Simulation summary

Compound, Space group, Case, Theory, Remark, Formation enthalpy [eV atom⁻¹]
BaPdS3, P63/mmc, -, N12, -, -0.81
SnPbSi6C4Ge4, #38, -, LDA, doubtful: it includes the strain energy of another functional's geometry, 0.36
PdCu2Cd2, R-3m, -, GAM, -, -0.11
C8H18P2O4, C2/m, -, rVV10, -, -0.41
B7P4Sb3, #160, -, PBEsol, -, 0.07
Sn3Se4Te2, #156, -, r2SCAN+D3(BJ), -, -0.09
cesium potassium calcium arsenide (CsKCa2As2), #99, -, PBEsol, -, -0.85
barium molybdenum sulfide (BaMoS4), #88, -, HSE06, -, -1.04
Zr5NiZn4, P4/mmm, -, PBEsol, -, -0.30
Nb3Pd, Pm-3n, -, TM, -, -0.15
calcium silver telluride (CaAgTe2), #123, -, r2SCAN, -, -0.86
Rb-Cd-Bi compound RbCd4Bi3, #123, -, r2SCAN, -, -0.17
Cu3Tl2SeS, #160, -, BLYP, doubtful: it includes the strain energy of another functional's geometry, -0.06
yttrium indium ruthenium oxide (YInRu2O7), #74, -, HSE06, not the ground state, -1.81
rubidium copper silver phosphide (Rb4CuAgP2), #8, -, LDA, doubtful: it includes the strain energy of another functional's geometry, -0.33
As2SnTeSe4, P1, -, OFR2, doubtful: it includes the strain energy of another functional's geometry, -0.10
cesium copper hafnium selenide (Cs2Cu2HfSe4), #1, -, HSE06, -, -1.06
calcium palladium gallium germanide (CaPdGa2Ge), #107, -, optB86b-vdW, doubtful: it includes the strain energy of another functional's geometry, -0.62
Co-Ni-Cu compound CoNiCu, #156, -, MACE-MPA-0 (machine-learned potential), -, 0.06
CdZn3SiO6, #160, -, PBEsol, -, -1.46
Sr2AgBi, P4/mmm, started as P4/mmm (form 1), r2SCAN, -, -0.61
Ni-Ru-Al compound NiRuAl3, #63, -, PBEsol, -, -0.55
lutetium scandium niobium silicide (LuScNb2Si2), #46, -, OFR2, doubtful: it includes the strain energy of another functional's geometry, -0.65
Ti2TaNbNi2Al10, #139, -, r2SCAN, doubtful: it includes the strain energy of another functional's geometry, -0.31